DFT results

r2SCAN on r2SCAN+rVV10 geometries predicts that an Sc_Ga + O_N complex at the (10$\bar{1}$0)-plane 180° domain wall in wurtzite GaN (zigzag polarity-inversion boundary IDB*, defect charge +1, crystal coordinates (0.333, 0.667, 0) and (0.333, 0.667, -0.5) on the nonpolar parent's axes, one defect per 99 Å² of interface) (remark: not checked against measurements; uncorrected for its images' field, which can attract the wall) has a defect–wall interaction energy, with attraction counted as positive of -0.018 eV and an abs(ΔE) between the two domains of 0.300 eV.

HSE06 hybrid DFT predicts that substitutional iron on the silicon site ($\mathrm{Fe_{Si}}$) in quartz (O$_{2}$Si) (P3$_{2}$21, trigonal) (charge -1, spin 5/2, about C2 symmetry, nucleus: Si with 4 O at 1.58 to 1.63 Å, 3.14 Å from the atom with the most spin, mean of 2 alike) has a Voronoi spin population of the atom of 0.014 electrons, a N$_{s}$↑ − N$_{s}$↓ in the atom's PAW sphere of 0.003 electrons, an integrated p spin density inside the atomic PAW sphere of 0.006 electrons and a d contribution to the site's PAW-sphere spin magnetisation of 0.005 electrons.

r2SCAN+rVV10//rev-vdW-DF2 predicts that CCHCH$_{2}$CHCCH$_{2}$CH$_{2}$CO* dissociation to CCHCH$_{2}$CHCCHCH$_{2}$CO* + H* at the (111) surface of iridium (remark: not checked against measurements) has a ΔE of reaction with adsorbates at infinite separation of -0.16 eV.

RPBE//rev-vdW-DF2 predicts that MoOCl$_{4}$* → MoCl$_{4}$* + O* on Mo(321) precovered with 10.8 H/nm² (A = 1.11 nm²) (remark: the barrier may be too high, as the path starts above the reactants' lowest state; the layer rearranges into a higher form than its reference, and a lower one may exist; further bonds break past the saddle) has a transition-state energy relative to the gas-phase reactant of -2.26 eV.

r2SCAN+rVV10 predicts that an individual Ti atom on an uncovered GaAs(110) substrate (reactive adsorption included) (remark: this method missed its lab check; it reacts with the surface, and a lower structure may well be missing) has an adatom binding energy E$_{b}$, free-atom reference (positive = bound) of 3.69 eV.

ωB97X-D3(BJ) gives the entrance-channel complex of the gas-phase WOF$_{4}$ + N$_{2}$H$_{4}$ → WO(NH$_{2}$NH)F$_{3}$ + HF protolysis (spin-zero state) a W-F internuclear distance for the bond broken in going from reactants to products of 1.87 Å, a Mayer bond index of the W-F bond that the reaction cleaves of 0.96, a H-N internuclear distance for the bond broken in going from reactants to products of 1.02 Å, a Mayer bond index of the H-N bond that the reaction cleaves of 0.98, a separation of the tungsten and nitrogen atoms between which the reaction forms a bond of 2.38 Å and a Mayer bond order for the tungsten–nitrogen bond established in the course of the reaction of 0.38.

harmonic transition-state theory on optB88-vdW//rev-vdW-DF2 gives Rh–CF$_{3}$C(O)CC(CF$_{3}$)O bond cleavage in adsorbed Rh(CF$_{3}$C(O)CC(CF$_{3}$)O) on Rh(211), with both fragments staying adsorbed (remark: the same calculation in rev-vdW-DF2 missed its lab check on barriers; an earlier saddle may be higher) a lg(k$_{fwd}$/s⁻¹) at 200 °C of 6.8, a lg(k$_{fwd}$/s⁻¹) at 300 °C of 7.9, a lg(k$_{fwd}$/s⁻¹) at 400 °C of 8.6 and a lg(k$_{rev}$/s⁻¹) at 300 °C, site-normalised, unit coverages of 11.9.

ωB97X-D3(BJ) predicts that gaseous Al(nPr)Cl⁺ (singlet, cation of: chloro(propyl)aluminium) has a vibrational zero-point energy of 2.592 eV.